Calculations on Ru(0001) surface under thermal ALD of Ru with RuH2(PF3)4, O2 and NH3 supplied in turn (doses: 10 Pa for 2 s then 100 Pa for 10 s then 100 Pa for 10 s, with 5 s purges) with a mean-field microkinetic model on RPBE//rev-vdW-DF2 (worse than guessing on published processes) (remark: this model missed its lab check; etching; that may be false, as this functional puts deposition too far uphill; etching may be this functional's error) yield a net areal density of Ru atoms added per cycle at 400 °C of -1.2 atoms/nm².